At the r2SCAN+rVV10//rev-vdW-DF2 level, the surface reaction SiH$_2$Cl$_2$* → SiHCl$_2$* + H* on the silicon-terminated (111) face of C54-phase TiSi$_2$ at an initial N(CH$_3$)$_2$ coverage of 3.7 per nm² (1.36 nm² cell) (remark: the same calculation in rev-vdW-DF2 missed its lab check on clean surfaces' barriers; an adsorbed state may be short-lived; it may split as it lands; the layer rearranges into a higher form than its reference, and a lower one may exist) shows an activation energy (E$_a$) relative to the adsorbed reactant state of 0.44 eV. At the optB88-vdW//rev-vdW-DF2 level, the elementary step CNH$_2$* + * → CNH* + H* on Ru(10-15) (remark: the same calculation in rev-vdW-DF2 missed its lab check) shows an activation energy (E$_a$) relative to the adsorbed reactant state of 0.83 eV.